Simulation summary

| Formula | Space group | Theory | Result |
|---|---|---|---|
| C8H14N4O4S2Zn | C2/c | r2SCAN+rVV10 | quadrupole coupling size (S) 35.9 MHz; highest NQR line (S) 18.5 MHz |
| LaAl2B28 | P1 | r2SCAN | nearest neighbours (B–B) 1.73 Å; nearest neighbours (Al–B) 2.03 Å; nearest neighbours (La–B) 2.53 Å |
| Sc6GeS4 | Cmcm | HSE06 | calculated band gap 0.00 eV |
| BiSb7 | Pm | r2SCAN+rVV10 | nearest neighbours (Sb–Sb) 2.91 Å; nearest neighbours (Bi–Sb) 2.99 Å |